With r2SCAN ΔSCF, we obtain for a metal with a share of the trapped electrons at an O vacancy (charge 0) in InGaZnO4 in a low-density amorphous state at 5.24 g/cm³ (remark: not checked against measurements; a learned potential made the glass; some sites aren't minima in HSE06; some sites include a lasting rearrangement of the glass) a Zn 2p chemical shift with respect to the average Zn 2p binding energy in the defect-free film, highest of 15 sites where that atom is zinc of 0.69 eV, a dispersion (1 s.d.) of zinc 2p core-level shifts among the 15 such sites occupied by zinc of 0.35 eV, a Zn 2p ⟨ΔE_b⟩ over the 6 sites with bonds to 2 O (zero at the mean Zn binding energy of the film without defects) of 0.37 eV and a Zn 2p ⟨ΔE_b⟩ over the 8 sites with bonds to 3 O (zero at the mean Zn binding energy of the film without defects) of -0.07 eV.